DFT results

With rev-vdW-DF2, we obtain for the band of the antisymmetric C-H stretch of CH2 bonded to two C (mixed with the antisymmetric C-H stretch of CH3 bonded to C; one mode per cell) at the reacting site after the step O-H* + Si(nPr)(OMe)3 → O-Si(nPr)(OMe)2* + MeOH on OH-terminated α-cristobalite SiO2(101) with 4.9 single Si-OH groups per nm² (in-plane cell area of 1.6 nm²) (remark: not checked against measurements; the product may have lower forms) an infrared intensity (per cell, field normal to the surface) of 1.3 km/mol.

With ωB97M(2)//PBE0-D3(BJ), we obtain for the gas-phase reaction InMe2(NMe2) → InMe2 + NMe2 (remark: not checked against measurements) a bond dissociation enthalpy at 298 K of 273.2 kJ/mol.

With a collision-limit estimate on CCSD(T)//PBE0-D3(BJ), we obtain for the gas-phase reaction [InCl2I]2 → 2 InCl2I (remark: not checked against measurements) a log10 of an upper bound on the high-pressure rate constant in s⁻¹ (200 °C) of 5.4, a log10 of an upper bound on the high-pressure rate constant in s⁻¹ (300 °C) of 7.8 and a log10 of an upper bound on the high-pressure rate constant in s⁻¹ (400 °C) of 9.5.

With optB88-vdW//rev-vdW-DF2, we obtain for the reaction Ir(EtCp)(cod)* → Ir(EtCp)* + cod* on Ir(111) precovered with 5.0 O per nm² (1.61 nm² cell, cod: 1,5-cyclooctadiene) (remark: the same calculation in rev-vdW-DF2 missed its lab check on clean surfaces' barriers; the barrier may be too high, as the path starts above the reactants' lowest state; DFT didn't follow the whole path; the clean surface's value is doubtful) an energy of the transition state less that on the clean surface, both relative to the gas of -0.18 eV.